First-principles data

ZrNi2Si2 in I4/mmm (uniaxial strain ∥ [001]: +0.75%) was studied in MS1, where its density of states within about 0.2 eV of the Fermi energy equals 0.554 states/eV per atom, its strain energy per atom equals 0.508 meV/atom and its uniaxial stress (tension positive) equals 1.224 GPa.
Within r²SCAN, ordered Ru2ZnSn0.5Ge0.5 in P4/mmm (lattice fixed to that of Ru4Zn2GaGe) is found to have a density of states within about 0.2 eV of the Fermi energy of 0.896 states/eV per atom.
Within rVV10, Fe4Pt5 in I4/mmm is found to have a density of states within about 0.2 eV of the Fermi energy of 1.046 states/eV per atom, a spin polarisation near the Fermi level of -49.04 % and a largest on-site spin moment of 2.787 μ_B.
Within r2SCAN-L, Ta2Hf5 in I4/mmm is found to have a density of states within about 0.2 eV of the Fermi energy of 1.469 states/eV per atom.